First-principles data

* Te7Se5 [P1, no. 1]: r2SCAN+D3(BJ)-ATM (remark: doubtful: it relaxed to a cell whose proportions differ from the given one's by over 8%) hole mass (harmonic mean over directions) 0.211 m_e, energy of mixing from Te and Se in the P3121 structure 5.697 meV/atom